Calculated properties

We ran HSE06 on a complex of the O self-interstitial and the O self-interstitial in IGZO in No. 10 (ordered-cation model, ground-state structure for each q) (remark: the pair may not be bound; not checked against measurements) and found that its (2+/0) CTL above the VBM is 0.77 eV, its pressure dependence of the (+2/0) level above E<sub>V</sub>, d(E<sub>T</sub> − E<sub>V</sub>)/dP is -22 meV/GPa and its ∂(E<sub>CBM</sub> − ε(+2/0))/∂P is 45 meV/GPa.